When La3As4 in P-1 is calculated with r²SCAN+rVV10, the atomic volume is 28.8 Å³ per atom.
We ran an optimally tuned hybrid (PBE-based) on BaO in P4_2/mnm and found that its tuned percentage of short-range HF exchange is 22.5 % and its spread Ω of the Wannier function used in the optimal tuning is 2.16 Å².
When the (20-1) surface of Ti2BC in C2/m is calculated with r2SCAN, the workfunction is 3.68 eV.
When CuFeO(AsO4) in Pnma is calculated with r²SCAN+U, the energy gain of the most stable altermagnetic configuration over the lowest non-altermagnetic one is -12.4 meV per magnetic atom.
We ran r2SCAN on CuGaO in C2/m and found that its calculated density is 7.28 g/cm³, its signed distance to the hull of all other phases (positive above) is 58 meV per atom, its E_coh is 4.34 eV per atom and its density of states at the Fermi level is 0.12 per eV per atom.
We ran r2SCAN on Mg4HfN4 in P-3 and found that its heat of formation is -1.16 eV per atom.
We ran r2SCAN on FeCrS3 in R3c and found that its magnetization M is 0.00 μB/atom.
We ran r²SCAN+rVV10 on Sc2WTe5 in P1 and found that its calculated density is 6.67 g/cm³, its signed distance to the hull of all other phases (positive above) is 246 meV per atom, its E_coh is 4.37 eV per atom and its density of states at the Fermi level is 0.05 per eV per atom.
When YTaF8 in P2_1/c is calculated with r²SCAN+rVV10, the theoretical bandgap energy is 6.02 eV.
We ran r²SCAN+rVV10 on MoSe in Pmm2 (no spin) and found that its calculated density is 7.31 g/cm³, its E_coh is 4.80 eV per atom and its density of states at the Fermi level is 0.208 per eV per atom.
We ran r2SCAN on La2Mg3N4 in P2_1/m (no spin) and found that its heat of formation is -1.09 eV per atom.
When Bi4Fe2O9 in P1 (transition: Néel) is calculated with r²SCAN+rVV10 fit to orders, the Weiss temperature θ from a fit to spin-configuration energies is -1780 K.
When MoF6·H2O in C2 is calculated with r²SCAN+rVV10, the calculated density is 3.11 g/cm³, the signed distance to the hull of all other phases (positive above) is 65 meV per atom and the E_coh is 4.07 eV per atom.
When Sr3Ca3Ti2Ge4O18 in P1 is calculated with r2SCAN, the calculated density is 5.31 g/cm³, the signed distance to the hull of all other phases (positive above) is 47 meV per atom and the E_coh is 5.69 eV per atom.
We ran r²SCAN+rVV10 on the (13-41) surface of In(OH)3 in R-3 and found that its surface energy is 0.99 J/m^2.
We ran r2SCAN on Ga2IrO6 in C2 and found that its bulk elastic modulus is 200 GPa.